We ran r2SCAN+rVV10 on Cs2NiO2 (Immm) (no spin) and found that its formation energy from the elements is -1.1 eV per atom.

We ran r²SCAN on Mn3FeCo8Si4 (Pm-3m) and found that its highest magnetic moment on any atom is 3.15 μB, its magnetisation μ_0M is 1.40 T, its magnitude of the spin polarisation of the Fermi-level density of states is 100 % and its lowest energy among non-FM spin configurations, referenced to FM is 116 meV per magnetic atom.

We ran GGA-PBEsol on Na5ScO2F4 (P-3m1) (compare: mixture) and found that its volume V from the PBE functional revised for solids (PBEsol) is 11.96 A^3/atom and its E_form at the PBEsol level is -2.770 eV per atom.

We ran r2SCAN+U on Pb2MnTeO6 (Fm-3m) and found that its crystal density is 8.66 g/cm3 and its energy relative to competing phases is 25 meV/atom. When Pb2MnTeO6 (Fm-3m) is measured, the density is 8.643 g/cm³ (cubic, single crystal, X-ray density).

We ran HSE06 on YS2 (P21/c) and found that its calculated direct band gap is 1.97 eV, its crystal density is 4.23 g/cm3 and its energy relative to competing phases is 34 meV/atom. In experiments on YS2 (phase not stated), the density is 4.35 g/cm³ (x-ray).

We ran r2SCAN+U+rVV10 on K2NaCrCl6 (Fm-3m) and found that its V/N is 25 A^3/atom.

When Pb3Te2Se (Imm2) is calculated with r2SCAN+rVV10, the V/N is 33 A^3/atom.

When AgFeS2 (P1) is calculated with r²SCAN, the highest magnetic moment on any atom is 3.48 μB, the magnetisation μ_0M is 0.14 T and the lowest energy among non-FM spin configurations, referenced to FM is -361 meV per magnetic atom.

We ran r²SCAN on RbNaCO3 (P63/mmc) and found that its B_0 is 43 GPa.

When Na2LiGdBr6 (R3) is calculated with r2SCAN+rVV10, the crystal density is 3.99 g/cm3, the energy relative to competing phases is 23 meV/atom and the cohesion energy is 3.60 eV per atom.

When TmAgF4 (P4/nbm) is calculated with HSE06 (remark: 4f levels left out), the calculated direct band gap is 4.77 eV.

When HfTaRh2 (P4/mmm) is calculated with GGA-PBE, the crystal density is 14.08 g/cm3, the cohesion energy is 7.09 eV per atom and the DOS at E_F is 0.96 per eV per atom.

When Cs2CuF6 (I4/mmm) is calculated with GGA-PBE, the crystal density is 3.84 g/cm3, the energy relative to competing phases is -74 meV/atom and the cohesion energy is 3.32 eV per atom.

When BaPb4WO8 (F-43m) is calculated with r²SCAN, the formation energy from the elements is -1.9 eV per atom.

We ran GGA-PBE on KSnAs (P63mc) and found that its formation energy from the elements is -0.4 eV per atom.

When Ti4O5 (I4/m) (double counting: fixed, kelvin: 600) is calculated with PBEsol+DMFT at 600 K with a fixed double counting, paramagnetic, the DMFT-calculated electronic gap of the paramagnet is 0.0 eV, the m*/m_band (DMFT) is 1.4, the Sommerfeld parameter γ per f.u. in dynamical mean-field theory (DMFT) is 12.3 mJ/(mol K²), the largest persistent on-site moment along one axis in the paramagnetic DMFT solution is 0.2 μB and the maximum DMFT instantaneous local moment √⟨m_z²⟩ is 1.46 μB.